First-principles data

Cd4 S4 Se1 Zn1 [R3m], (11-20) slab, 8.2 Å film / r2SCAN meta-GGA / E<sub>vac</sub> − E<sub>CBM</sub>: 4.09 eV
tetragonal indium monotelluride [I4/mcm], Sn<sub>In</sub> center (4-fold site), 1 in 16 / HSE06 hybrid DFT (remark: doubtful) / ΔE<sub>sub</sub>: 1.09 eV
Hg2 I4 Rb2 Sn1 [I4/mmm], (101) slab, 6.3 Å film / rMS-RPBEl / E<sub>vac</sub> − E<sub>CBM</sub>: 3.35 eV
Cu1 Ni1 Zr2 [P2<sub>1</sub>/m] / r2SCAN meta-GGA / V/N: 17.0 A^3/atom
F6 Hg1 Mn1 [R-3], neutral V<sub>Hg</sub> center, 32-atom cell / DFT (PBEsol) / net spin magnetization integrated over the cell: 10 μB / maximum local spin moment: 2.437 μB
C5 Ta2 Zr3 [C2/m], (100) slab, 18.7 Å film / r2SCAN+SOC (remark: doubtful: it includes the strain energy of another functional's geometry) / γ<sub>surf</sub>: 4.23 J/m^2
Sr3In4Ge2 [C2/m], (010) surface, 9.2 Å film / BEEF-vdW / DOS near E<sub>F</sub> (about ±0.2 eV): 0.494 states/eV per atom
ZrMoSi4C6 [Pmm2], Hf substituting for Zr, 1 in 4 / DFT (PBEsol) / DOS near E<sub>F</sub> (about ±0.4 eV): 0.187 states/eV per atom
ordered SrS<sub>0.25</sub>Se<sub>0.75</sub> [P2/c], (010) slab, 8.7 Å film / HSE06 hybrid DFT / calculated band gap: 2.78 eV
LiRuO3 [R3c], (11-20) surface, 10.0 Å film / rev-vdW-DF2 / calculated band gap: 0.00 eV
Cs1 H2 I1 [Pmmn] / r2SCAN meta-GGA / median energy of optical excitations: 7.985 eV
In3 Na1 [Pm-3m] / r2SCAN meta-GGA / unit-cell edge length a: 4.650 Å
Cu2 Ga1 Ti1 [Fm-3m], (110) slab, 4.2 Å film / HSE06 hybrid DFT / calculated band gap: 0.00 eV
Hf1 S2 Se2 Zr1, nanosheet / r2SCAN meta-GGA / unit-cell edge length a: 3.734 Å / lattice parameter b: 12.92 Å / out-of-plane distance between the outermost atoms: 3.021 Å
Ge2 Ir1 Ti2 [C2/m], (001) slab, 8.4 Å film / TM (remark: doubtful: it includes the strain energy of another functional's geometry) / γ<sub>surf</sub>: 1.69 J/m^2
Ir5 Ru1 [Cmmm], (100) slab, 3.8 Å film / r2SCAN meta-GGA / E<sub>vac</sub> − E<sub>F</sub>: 5.64 eV